DFT results

r²SCAN predicts that PaZr (space group Pmmn, no. 59) has a B0 of 95 GPa.